Formula	Case	Method	Remark	Result
amorphous SiO2 with 4.1 OH per nm²	MoCl5 adsorbed on a full inhibitor layer of HCOOH (bound by HCOOH + OH* → CHO2* + H2O; 4.1 per nm²), less one molecule per cell,, 1.45 nm² cell, gas at 10 Pa	transition-state theory on optB88-vdW//r²SCAN+rVV10	not checked against measurements; one patch of a glass that a learned potential made; the slab has a lower form; with estimated vibrations	log10 of the fractional coverage of physisorbed or chemisorbed intact molecules in equilibrium with the gas at 400 °C, not counting reactions -6.1
amorphous Si3N4 with 4.3 NH2 and 4.3 NH per nm²	tetrakis(dimethylamido)titanium adsorbed on a full inhibitor layer of acetic acid (bound by AcOH + NH2* → C2H3O2* + NH3; 4.3 per nm²), less one molecule per cell,, 1.16 nm² cell, gas at 10 Pa	transition-state theory on r²SCAN+rVV10	not checked against measurements; one patch of a glass that a learned potential made; the slab has a lower form; with estimated vibrations	log10 of the fractional coverage of physisorbed or chemisorbed intact molecules in equilibrium with the gas at 250 °C, not counting reactions -7.3
bare a-Al$_{2}$O$_{3}$	tetrakis(dimethylamido)hafnium adsorbed on a full inhibitor layer of (dimethylamino)trimethylsilane (bound by SiMe3(NMe2) → SiC4H12N* + CH3*; 0.9 per nm²), in-plane cell area 1.11 nm², pressure of the gas 10 Pa	transition-state theory on optB88-vdW//r²SCAN+rVV10	not checked against measurements; one patch of a glass that a learned potential made; with estimated vibrations	log10 of the fractional coverage of physisorbed or chemisorbed intact molecules in equilibrium with the gas at 250 °C, not counting reactions -2.5
W (110), bare	WCl5 adsorbed on a full inhibitor layer of acetylacetone (enol) (bound by Hacac → C5H7O2* + ½ H2; 2.7 per nm²), in-plane cell area 1.48 nm², pressure of the gas 10 Pa	transition-state theory on rev-vdW-DF2//r²SCAN+rVV10	not checked against measurements; the adsorbed precursor is ionized, so this holds only at about one per cell; with estimated vibrations	log10 of the fractional coverage of physisorbed or chemisorbed intact molecules in equilibrium with the gas at 400 °C, not counting reactions -7.5
bare Ru(0001)	bis(cyclopentadienyl)ruthenium adsorbed on a full inhibitor layer of butanal (bound by butanal → C4H7O* + ½ H2; 3.8 per nm²), 1.57 nm² cell, gas at 10 Pa	transition-state theory on rev-vdW-DF2//r²SCAN+rVV10	not checked against measurements; with estimated vibrations	log10 of the fractional coverage of physisorbed or chemisorbed intact molecules in equilibrium with the gas at 250 °C, not counting reactions -7.3
amorphous HfO2 with 6.7 OH per nm²	dichlorobis(cyclopentadienyl)hafnium adsorbed on a full inhibitor layer of acetylacetone (enol) (bound by Hacac + OH* → C5H7O2* + H2O; 3.3 per nm²), less one molecule per cell,, 1.19 nm² cell, gas at 10 Pa	transition-state theory on rev-vdW-DF2//r²SCAN+rVV10	not checked against measurements; one patch of a glass that a learned potential made; with estimated vibrations	log10 of the fractional coverage of physisorbed or chemisorbed intact molecules in equilibrium with the gas at 250 °C, not counting reactions -9.0
Mo (110), bare	tetrakis(dimethylamido)molybdenum adsorbed on a full inhibitor layer of aniline (bound by aniline → C6H6N* + ½ H2; 2.6 per nm²), in-plane cell area 1.54 nm², pressure of the gas 10 Pa	transition-state theory on r²SCAN+rVV10	not checked against measurements; with estimated vibrations	log10 of the fractional coverage of physisorbed or chemisorbed intact molecules in equilibrium with the gas at 250 °C, not counting reactions -8.3
clean (100) surface of TiN	(dimethylamino)trimethylsilane adsorbed, in-plane cell area 1.16 nm², pressure of the gas 10 Pa	transition-state theory on optB88-vdW//r²SCAN+rVV10	not checked against measurements	log10 of the fractional coverage of physisorbed or chemisorbed intact molecules in equilibrium with the gas at 250 °C, not counting reactions -4.9